Computed values

[DFT-LDA] wurtzite-structure AlN containing 25 at.% magnesium and 12.5 at.% tantalum relative to total cations, (0001) film, -2% biaxial strain, one Al₃₀Mg₁₂Ta₆N₄₈ SQS, single-domain (remark: not checked against measurements): elastic constant C11 = 320 GPa, elastic constant C12 = 152 GPa, elastic constant C13 = 119 GPa, elastic constant C33 = 273 GPa, elastic constant C44 = 78 GPa
[DFT-LDA] wurtzite-structure AlN containing 8.33 at.% calcium and 8.33 at.% silicon relative to total cations, stress-free, Al₄₀Ca₄Si₄N₄₈ SQS supercell, one configuration, monodomain (remark: not checked against measurements): elastic constant C11 = 347 GPa, elastic constant C12 = 136 GPa, elastic constant C13 = 116 GPa, elastic constant C33 = 321 GPa, elastic constant C44 = 99 GPa